Simulation summary

r2SCAN+rVV10 run on triclinic Li6NaCsSi8O20 (P-1) finished: rigidity modulus = 31 GPa, Young modulus = 73 GPa
DFT-r2SCAN run on orthorhombic CuPS (010) surface (Pnma) finished: surface energy γ = 0.56 J m⁻²
HSE06+D3 run on rhombohedral Bi2Se3 (R-3m) finished: magnetic moment per atom = 0.00 μB/atom
r2SCAN (on a learned potential's structures, which DFT didn't relax again where its forces were small, with any size correction from that potential's own relaxations) run on rhombohedral WSc6O12 (R-3), ion: O, by: vacancy, directions: 1 (remark: here with no correction for the supercell's size) finished: Em(V_O) along the lowest-barrier path = 1.14 eV
DFT-r2SCAN run on monoclinic GeSi3H4 (Pm) finished: mass density = 1.90 g/cm³, E_coh per atom = 3.35 eV atom⁻¹
r2SCAN+rVV10 run on trigonal Ba2H7B (P3m1) finished: V/N = 12.8 Å3/atom
DFT-r2SCAN run on cubic Ga7Co3 (Im-3m) finished: E_form = -0.09 eV atom⁻¹
DFT-PBEsol run on CsHf12C3N12 (C2/m) finished: E_form = -1.50 eV atom⁻¹
DFT-r2SCAN run on AlPaCl8 (I-4) finished: magnetic moment per atom = 0.00 μB/atom
DFT-r2SCAN run on trigonal W3TaHf2 (0001) surface (P-3m1) finished: work function Φ = 3.86 eV
DFT-r2SCAN run on Y3Au3Sb4 (I-43d) finished: bulk modulus B = 86 GPa
DFT-r2SCAN run on LaAl2 (P63/mmc) finished: average formation energy E_f for a vacancy set = 1.32 eV
DFT-HSE06 run on hexagonal ScOI (P63/m) finished: V/N = 28.7 Å3/atom
DFT-r2SCAN run on trigonal Zr6NaC2 (P-3m1), He at an interstitial site (He_i) finished: binding energy of an extra helium atom to the host lattice = -0.89 eV, relaxation volume of one He interstitial = 8.8 Å3, total magnetic moment of the cell with one extra He atom relative to the pristine cell = -0.49 μB
DFT-r2SCAN run on orthorhombic NiLaC2 (100) surface (Amm2), no spin finished: surface energy γ = 1.55 J m⁻²
DFT-r2SCAN run on monoclinic LuP2O2N3 (P21/c) finished: mass density = 5.82 g/cm³, energy relative to competing phases = -40 meV per atom, E_coh per atom = 5.75 eV atom⁻¹